DFT results

Task: estimate the r2SCAN result for ordered Hf$_{0.5}$Ti$_{1.5}$Pt$_{3}$Ni$_{3}$ [Fmm2].
Answer: formation energy referenced to the Pmmm phases of Ti$_{2}$Pt$_{3}$Ni$_{3}$ and Hf$_{2}$Pt$_{3}$Ni$_{3}$ 5.882 meV per atom